monoclinic GeSSe (P21/c, no. 14) by HSE12 → calculated band gap 3.50 eV
rhombohedral MoW3Ta3 (R3m, no. 160), neutral Ta-site vacancy (next to 2 Ta and 6 W), 28-atom cell, chemical potentials of the pure elements by r²SCAN+SOC → defect formation energy 4.00 eV
monoclinic AlGaCu2S2Se2 (C2, no. 5), substitutional Pd impurity at the Cu site (site 2 of 2), 1 of 10 replaced by DFT (r2SCAN) → lattice constant a 7.769 Å, lattice constant b 10.75 Å, lattice constant c 5.451 Å, mean distance from the doped site to its 4 nearest neighbours 2.496 Å, change in volume per atom 0.681 %
scheelite-type CaMoO4 (I41/a), Cu substituting for Ca, 1 in 4 by DFT-PBEsol → net spin moment of the cell 1 μB, largest spin moment on one atom 0.587 μB
monoclinic Mo2Zn3O9 (P21/m, no. 11), substitutional Ge impurity at the Mo site (site 2 of 2), 1 of 4 replaced by DFT (r2SCAN) → net spin moment of the cell 2 μB, largest spin moment on one atom 0.645 μB
Li2HfCl6 (R-3), sheet, 2 layers by r²SCAN+D3(BJ)-ATM → calculated smallest direct gap 4.783 eV
tetragonal TiMgLi2O4 (I-4m2, no. 119), (100) facet, 4.0 Å slab by HSEsol → ionization potential 6.80 eV
PbO2 (Pnma), Nb substituting for Pb, 25% Nb by WC → density of states within about 0.4 eV of the Fermi level 0.168 states/eV per atom
TaH2, (111) film, roughly 10 Å in thickness, outermost H sites occupied by O by vdW-DF3-opt2 → calculated band gap 0.00 eV
monoclinic Cd3Mg3S2Se4 (Cm, no. 8), neutral S-on-Se antisite (site 2 of 4), 36-atom cell, chemical potentials of the pure elements by DFT-PBEsol → defect formation energy -0.29 eV
tetragonal Ga2MoTi3 (P4/mmm, no. 123), substitutional Al impurity at the Ga site, 1 of 8 replaced by DFT (LDA) → density of states within about 0.4 eV of the Fermi level 0.729 states/eV per atom
rhombohedral Al5Ga2P4As3 (R3m, no. 160), substitutional Se impurity at the P site (site 3 of 4), 1 of 16 replaced by DFT (r2SCAN) → substitution energy 0.82 eV
HCuOF (P21/c), neutral O vacancy, 32-atom cell by hybrid DFT (HSE06) → calculated widest gap near the Fermi level 1.879 eV, calculated gap between filled and empty levels 1.879 eV, net spin moment of the cell 0.000 μB, largest spin moment on one atom 0.798 μB
orthorhombic SnTe (Pnma, no. 62) by vdW-DF-cx → calculated gap between filled and empty levels 0.143 eV
orthorhombic CuPN2 (Fdd2, no. 43) by DFT (r2SCAN) → volume 9.5 Å³ per atom
monoclinic AlScY2O6 (P21/c, no. 14), (010) facet, 11.1 Å slab by vdW-DF3-opt2 → ionization potential 6.33 eV